DFT results

2H-silicon carbide (space group P63mc) was studied in DFT-PBEsol, where its elastic stiffness coefficient c33 equals 545.4 GPa, its elastic stiffness coefficient c44 equals 150.2 GPa, its Poisson's ratio (Hill) equals 0.175, its Vickers hardness H_V from an empirical formula equals 27.89 GPa, its longitudinal sound speed in the polycrystalline material equals 12.07 km s⁻¹ and its v_t (polycrystal) equals 7.574 km s⁻¹. Experiment gives SiC (hexagonal, P63mc) a Vickers hardness of 2500 kgf/mm² (load 50-1000 g). Experiment gives SiC (phase not stated) a Poisson's ratio of 0.16 (ceramic, hot-pressed), a longitudinal speed of sound of 12099 m/s (ceramic) and a transverse speed of sound of 7.54 km/s (ceramic, armour-grade tile, density 3.152 g/cm3, ultrasonic).
Within SCAN, KBiHf2O6 (space group Pmm2) (uniaxial ε_[010] = +3%, ε_⊥ = 0) (remark: doubtful) is found to have a CBM effective mass of 1.22 m0.